Simulation summary

Within PBEsol, a VMoTiO6(100) slab (P42nm) (4.7-Å-thick slab) is found to have a γ_surf of 1.04 J/m^2. a CsICl6(11-20) slab (R-3m) (15.0-Å-thick slab) was studied in PBEsol, where its γ_surf equals 0.02 J/m^2. a W4Ta(100) slab (I4/m) (17.8-Å-thick slab) was studied in PBEsol, where its γ_surf equals 3.93 J/m^2. The (11-20) surface of Sc4Ag2CuAl (R-3m) (9.5 Å film) was studied in PET-OMat-S (machine-learned potential), where its γ_surf equals 1.09 J/m^2. The (110) surface of VRh (P4/mmm) (3.8 Å film) was studied in SevenNet-0 (machine-learned potential), where its γ_surf equals 2.28 J/m^2. Within PBEsol, a PdSr3Ba2(010) slab (Immm) (11.9-Å-thick slab) is found to have a γ_surf of 0.41 J/m^2. Within r²SCAN, a Cu2AgMg3(110) slab (P4/mmm) (8.8-Å-thick slab) is found to have a γ_surf of 1.01 J/m^2. Within SevenNet-l3i5 (machine-learned potential), a ZnBaOS(100) slab (Pca21) (15.6-Å-thick slab) is found to have a γ_surf of 0.31 J/m^2. Within r²SCAN, a CuNiCo2(11-20) slab (P3m1) (3.7-Å-thick slab) is found to have a γ_surf of 2.34 J/m^2. Within PBEsol, an Y4SiAs2Se(100) slab (I-4m2) (14.3-Å-thick slab) is found to have a γ_surf of 0.78 J/m^2. Within r²SCAN, a Sc5CN4(110) slab (I4/m) (10.1-Å-thick slab) is found to have a γ_surf of 2.01 J/m^2. Within r2SCAN+SOC, a MoW3(100) slab (P4/nmm) (9.4-Å-thick slab) (remark: doubtful: it includes the strain energy of another functional's geometry) is found to have a γ_surf of 4.15 J/m^2. a NbHfVC3(11-20) slab (P3m1) (6.2-Å-thick slab) was studied in r²SCAN, where its γ_surf equals 3.26 J/m^2. The (110) surface of Sc3PdO (Cmcm) (9.5 Å film) was studied in PBEsol, where its γ_surf equals 1.48 J/m^2. a Mo2W3Nb(001) slab (Imma) (9.0-Å-thick slab) was studied in HSE06 (remark: doubtful: it includes the strain energy of another functional's geometry), where its γ_surf equals 3.40 J/m^2. a Zr8N2O3(110) slab (C2/m) (5.5-Å-thick slab) was studied in HSE06 (remark: doubtful: it includes the strain energy of another functional's geometry), where its γ_surf equals 1.99 J/m^2. Within HSE12, a Ni2Ir(001) slab (I4/mmm) (20.6-Å-thick slab) (remark: doubtful: it includes the strain energy of another functional's geometry) is found to have a γ_surf of 2.31 J/m^2. Within PBEsol, the (110) surface of Zr3Au (P4/mmm) (11.3 Å film) is found to have a γ_surf of 1.78 J/m^2. Within LDA, a BiAs3Se6(010) slab (P21/m) (5.7-Å-thick slab) (remark: doubtful: it includes the strain energy of another functional's geometry) is found to have a γ_surf of 0.49 J/m^2. Within r²SCAN, an AuLaAsH(11-20) slab (P3m1) (13.0-Å-thick slab) (remark: doubtful: it includes the strain energy of another functional's geometry) is found to have a γ_surf of 0.71 J/m^2. Within r²SCAN, the (11-20) surface of Y3C (R-3m) (8.9 Å film) is found to have a γ_surf of 1.24 J/m^2. Within WC, a Mo8W3Ta(001) slab (Immm) (14.2-Å-thick slab) (remark: doubtful: it includes the strain energy of another functional's geometry) is found to have a γ_surf of 3.78 J/m^2. a triclinic TlSbS2(100) slab (8.6-Å-thick slab) was studied in r2SCAN+SOC (remark: doubtful: it includes the strain energy of another functional's geometry), where its γ_surf equals 0.25 J/m^2. Within HSE06, an AuBaSbTe3(010) slab (P21/m) (8.9-Å-thick slab) is found to have a γ_surf of 0.21 J/m^2. Within r²SCAN, an AlCaSi(100) slab (I41md) (4.2-Å-thick slab) is found to have a γ_surf of 0.94 J/m^2. a GaPd2RhSc4(10-10) slab (R-3m) (5.3-Å-thick slab) was studied in r²SCAN, where its γ_surf equals 1.52 J/m^2. Within r²SCAN, a ZnTi8Sb2(001) slab (C2/m) (12.7-Å-thick slab) is found to have a γ_surf of 1.50 J/m^2. Within PET-OMat-S (machine-learned potential), the (001) surface of AuIn (Cmcm) (10.7 Å film) is found to have a γ_surf of 0.62 J/m^2. The (11-20) surface of Ba2CaAu (R3m) (8.9 Å film) was studied in PET-MAD-S 1.6 (machine-learned potential), where its γ_surf equals 0.43 J/m^2. a CrB2(11-20) slab (R-3m) (4.3-Å-thick slab) was studied in HSE06 (remark: doubtful: it includes the strain energy of another functional's geometry), where its γ_surf equals 3.63 J/m^2. Within MACE-MPA-0 (machine-learned potential), a NiAs-type TiS(11-20) slab (8.0-Å-thick slab) is found to have a γ_surf of 1.13 J/m^2. Within PET-OMAD-S (machine-learned potential), the (11-20) surface of InGa4As3Sb2 (R3m) (4.2 Å film) is found to have a γ_surf of 0.47 J/m^2.